DFT results

Calculations on AgAl$_3$Sb$_2$Te$_2$ (space group #115) with r²SCAN+rVV10 yield a theoretical density of 4.80 g/cm³, a decomposition energy ΔE$_d$ (compound minus competing phases) of 16 meV atom⁻¹ and an E$_{coh}$ per atom of 3.43 eV atom⁻¹. Calculations on the (101) surface of PtInGe (space group P4/nmm) with r²SCAN+rVV10 yield a vacuum work function of 4.45 eV. Calculations on C$_2$Hf$_3$O (space group #12) with r²SCAN, for the best-conducting or the mean polarisation (remark: above a zero of ε1 at 2.42 eV that is too damped to count) yield a lowest plasmon energy for the most conductive or the average polarisation of 20.21 eV. With r2SCAN meta-GGA, we obtain for F$_6$IrMg (space group #148) a B$_0$ of 32 GPa.